| formula | space group | case | theory | remark | result |
|---|---|---|---|---|---|
| Ni<sub>2</sub>Al<sub>3</sub> | P-3m1 | vacancy-assisted La migration, substituting for Al, as a complex with a vacant Al site | optB86b-vdW on r2SCAN geometries | not checked against measurements; activation energies built on it missed their lab check | migration barrier within the (001) plane 2.70 eV; upper-bound activation energy for migration in three dimensions 3.37 eV; highest saddle-point energy for solute jumps, relative to the most stable solute–vacancy pair 2.70 eV |
| molybdenum phosphide | P-6m2 | interstitial Li diffusion | r2SCAN | not checked against measurements | E<sub>m</sub> along [001] 2.26 eV; upper-bound activation energy for migration in three dimensions 3.32 eV; dissolution energy of Li at the rate-limiting saddle point (reference: bulk lithium) 4.08 eV |
| diffusion of the pair of substitutional Si and a vacancy on Al sites along the Σ5 (310)[001] symmetric tilt grain boundary in CsCl-type RhAl | - | - | RPBE | not checked against measurements | E<sub>m</sub> along [001] 1.21 eV; E<sub>m</sub> along [1-30] 3.20 eV; lowest activation energy for migration along the boundary minus that in the bulk -0.86 eV; migration barrier in the easiest direction minus the bulk's, plus the segregation energy -1.47 eV |
| titanium monosilicide | Pnma | Si vacancy hopping, self-diffusion, lattice parameters b < c < a | RPBE on r2SCAN geometries | not checked against measurements; activation energies built on it missed their lab check | migration barrier in all three dimensions 2.64 eV |
| θ-TaN | P-6m2 | V migration by the vacancy mechanism, path: the lowest for long-range travel within one plane, on Ta's site, paired with a vacancy of Ta | PBEsol | not checked against measurements | E<sub>mig</sub> 3.48 eV; activation volume for migration (positive when the barrier increases with pressure) 3.0 Å³; rate of change of the diffusion barrier with equibiaxial tensile strain in the (001) plane -149 meV/%; lower limit over orientations of the slope of hopping barrier versus tensile strain, uniaxial loading along [100] -113 meV/%; (∂E<sub>m</sub>/∂ε)_max over orientations, uniaxial stress along [100], tension positive 68 meV/% |
| titanium monocarbide | Fm-3m | vacancy-assisted Sb migration, substituting for Ti, as a complex with a vacant Ti site | optB86b-vdW on r2SCAN geometries | not checked against measurements; a lower path may be missing; activation energies built on it missed their lab check | migration barrier in all three dimensions 5.16 eV; highest saddle-point energy for solute jumps, relative to the most stable solute–vacancy pair 5.09 eV |
| NbSi2 | P6222 | Pd migration by the vacancy mechanism, on Nb's site, paired with a vacancy of Nb | optB86b-vdW on r2SCAN geometries | not checked against measurements; an upper bound; activation energies built on it missed their lab check | E<sub>m</sub> along [001] 4.62 eV; upper-bound activation energy for migration in three dimensions 4.82 eV; highest saddle-point energy for solute jumps, relative to the most stable solute–vacancy pair 3.63 eV |
| NiSi2 | Fm-3m | Li migration by the vacancy mechanism, on Si's site, paired with a vacancy of Si | r2SCAN | not checked against measurements; an upper bound; activation energies built on it missed their lab check | migration barrier in all three dimensions 1.46 eV; highest saddle-point energy for solute jumps, relative to the most stable solute–vacancy pair 0.82 eV |
| Ti<sub>2</sub>AlN | P6<sub>3</sub>/mmc | vacancy-assisted Sn migration, substituting for Al, as a complex with a vacant Al site | PBEsol on r2SCAN geometries | not checked against measurements; activation energies built on it missed their lab check | migration barrier within the (001) plane 0.75 eV; highest saddle-point energy for solute jumps, relative to the most stable solute–vacancy pair 0.62 eV |
| ZrC | Fm-3m | Ge migration by the vacancy mechanism, on C's site, paired with a vacancy of C | optB86b-vdW on r2SCAN geometries | not checked against measurements; activation energies built on it missed their lab check | migration barrier in all three dimensions 3.08 eV; highest saddle-point energy for solute jumps, relative to the most stable solute–vacancy pair 3.04 eV |
| Ta | Im-3m | K migration by the vacancy mechanism, on Ta's site, paired with a vacancy of Ta | optB86b-vdW on r2SCAN geometries | not checked against measurements | migration barrier in all three dimensions 1.41 eV; highest saddle-point energy for solute jumps, relative to the most stable solute–vacancy pair 1.41 eV |
| vanadium aluminum carbide | P6<sub>3</sub>/mmc | vacancy-assisted Mn migration, substituting for Al, as a complex with a vacant Al site | PBEsol on r2SCAN geometries | not checked against measurements; activation energies built on it missed their lab check | migration barrier within the (001) plane 0.96 eV; highest saddle-point energy for solute jumps, relative to the most stable solute–vacancy pair 0.96 eV |
| hafnium diboride | P6/mmm | vacancy-assisted Ir migration, substituting for Hf, as a complex with a vacant Hf site | optB86b-vdW on r2SCAN geometries | not checked against measurements; activation energies built on it missed their lab check | migration barrier within the (001) plane 5.04 eV; upper-bound activation energy for migration in three dimensions 8.39 eV; highest saddle-point energy for solute jumps, relative to the most stable solute–vacancy pair 2.71 eV |
| hafnium | P6<sub>3</sub>/mmc | interstitial Cr diffusion | r2SCAN | not checked against measurements; activation energies built on it missed their lab check | E<sub>m</sub> along [001] 0.15 eV; migration barrier in all three dimensions 0.52 eV |
| hafnium mononitride | Fm-3m | vacancy-assisted Fe migration, substituting for N, as a complex with a vacant N site | optB86b-vdW on r2SCAN geometries | not checked against measurements; activation energies built on it missed their lab check | migration barrier in all three dimensions 2.74 eV; highest saddle-point energy for solute jumps, relative to the most stable solute–vacancy pair 2.42 eV |
| rhombohedral lanthanum aluminum oxide | R-3c | interstitial Ga diffusion, path: the lowest for long-range travel along one line, charge +3 | HSE06 | not checked against measurements | E<sub>mig</sub> 0.49 eV |
| CaF2 | Fm-3m | Ni migration by the vacancy mechanism, path: the lowest for long-range travel, on Ca's site, paired with a vacancy of Ca, charge -2 | PBEsol | not checked against measurements | E<sub>mig</sub> 1.42 eV |
| TiSi2 | Fddd | Be migration by the interstitial mechanism, axes a < b < c | r2SCAN | not checked against measurements | E<sub>m</sub> along [110] 1.38 eV; migration barrier in all three dimensions 1.67 eV; dissolution energy of Be at the rate-limiting saddle point (reference: bulk beryllium) 2.28 eV |
| diffusion of the pair of substitutional Nb and a vacancy on Al sites in bulk CsCl-type IrAl | - | - | PBEsol | not checked against measurements | E<sub>mig</sub> 3.80 eV |
| dititanium nitride | P4<sub>2</sub>/mnm | interstitial Zn diffusion | r2SCAN | not checked against measurements | E<sub>m</sub> along [001] 0.09 eV; migration barrier in all three dimensions 2.57 eV; dissolution energy of Zn at the rate-limiting saddle point (reference: bulk zinc) 4.07 eV |
| C-type yttrium(III) oxide | - | interstitial P diffusion, path: the lowest for long-range travel, charge -1 | HSE06 | not checked against measurements | E<sub>mig</sub> 1.13 eV |
| OsAl | Pm-3m | vacancy-assisted Mn migration, substituting for Al, as a complex with a vacant Al site | RPBE on r2SCAN geometries | not checked against measurements; activation energies built on it missed their lab check | migration barrier in all three dimensions 4.54 eV; highest saddle-point energy for solute jumps, relative to the most stable solute–vacancy pair 4.54 eV |
| IrSi | Pnma | Li migration by the vacancy mechanism, on Si's site, paired with a vacancy of Si, axes b < a < c | r2SCAN | not checked against measurements; activation energies built on it missed their lab check | E<sub>m</sub> along [010] 0.83 eV; upper-bound activation energy for migration in three dimensions 1.64 eV; highest saddle-point energy for solute jumps, relative to the most stable solute–vacancy pair 0.17 eV |
| sphalerite (zinc(II) sulfide) | - | vacancy-mediated Li diffusion on the Zn sublattice, path: the lowest for long-range travel, charge -3 | HSE06 | the pair may not be bound; not checked against measurements | E<sub>mig</sub> 1.19 eV; activation volume for migration (positive when the barrier increases with pressure) -1.4 Å³; dE_m/dε for in-plane biaxial strain, (001) plane (ε > 0 in tension, min. over orientations) -31 meV/%; rate of change of the diffusion barrier with equibiaxial tensile strain in the (001) plane, highest value over orientations 78 meV/%; lower limit over orientations of the slope of hopping barrier versus tensile strain, uniaxial loading along [110] -17 meV/%; (∂E<sub>m</sub>/∂ε)_max over orientations, uniaxial stress along [110], tension positive 53 meV/% |
| monoclinic zirconium oxide | - | interstitial Ta diffusion, path: the lowest for long-range travel along one line, charge +2 | r2SCAN | not checked against measurements | E<sub>mig</sub> 2.67 eV |
| ZrSi2 | Cmcm | Ti migration by the vacancy mechanism, on Zr's site, paired with a vacancy of Zr, axes c < a < b | PBEsol on r2SCAN geometries | not checked against measurements; activation energies built on it missed their lab check | migration barrier within the (010) plane 5.36 eV; upper-bound activation energy for migration in three dimensions 5.99 eV; highest saddle-point energy for solute jumps, relative to the most stable solute–vacancy pair 5.36 eV |
| Ru<sub>2</sub>Al<sub>3</sub> | I4/mmm | vacancy-assisted Sb migration, substituting for Al, as a complex with a vacant Al site | RPBE on r2SCAN geometries | not checked against measurements; an upper bound; activation energies built on it missed their lab check | migration barrier within the (001) plane 1.52 eV; upper-bound activation energy for migration in three dimensions 3.60 eV; highest saddle-point energy for solute jumps, relative to the most stable solute–vacancy pair 1.28 eV |
| WC | P-6m2 | Fe migration by the vacancy mechanism, on C's site, paired with a vacancy of C | r2SCAN | not checked against measurements; an upper bound; a lower path may be missing; activation energies built on it missed their lab check | migration barrier within the (001) plane 3.56 eV; highest saddle-point energy for solute jumps, relative to the most stable solute–vacancy pair 1.40 eV |
| rhodium silicide | Pnma | interstitial Al diffusion, lattice parameters b < a < c | r2SCAN | not checked against measurements | E<sub>m</sub> along [010] 0.32 eV; migration barrier within the (100) plane 0.61 eV; migration barrier in all three dimensions 1.51 eV; dissolution energy of Al at the rate-limiting saddle point (reference: bulk aluminum) 2.19 eV; E<sub>int</sub> − E<sub>min</sub>, with E<sub>int</sub> for the true interstitial and E<sub>min</sub> for the lowest-energy form, on a host site 0.05 eV; direct interstitial hopping barrier (no intermediate substitutional configuration) 2.13 eV |
| niobium mononitride | P-6m2 | vacancy-assisted Ni migration, substituting for N, as a complex with a vacant N site | r2SCAN | not checked against measurements; activation energies built on it missed their lab check | migration barrier within the (001) plane 2.81 eV; upper-bound activation energy for migration in three dimensions 5.54 eV; highest saddle-point energy for solute jumps, relative to the most stable solute–vacancy pair 0.26 eV |
| molybdenum disilicide | I4/mmm | interstitial Sb diffusion | RPBE on r2SCAN geometries | not checked against measurements | migration barrier within the (001) plane 2.75 eV; upper-bound activation energy for migration in three dimensions 3.82 eV |
| hafnium monocarbide | Fm-3m | interstitial Mn diffusion | PBEsol on r2SCAN geometries | not checked against measurements | migration barrier in all three dimensions 1.03 eV; dissolution energy of Mn at the rate-limiting saddle point (reference: bulk manganese) 7.61 eV |